Simulation summary

AgGa2Sc3 (No. 123) | PBEsol (remark: without LO-TO splitting) | highest phonon wavenumber at q = 0 (without LO–TO splitting) 227 1/cm
NiGaP (F-43m) | r2SCAN-L | V/N 14.2 Å^3/atom
AlNbNiRu (No. 119) | LDA | V/N 13.5 Å^3/atom
Br5ClK2Ru (No. 107) | PBEsol | V/N 28.5 Å^3/atom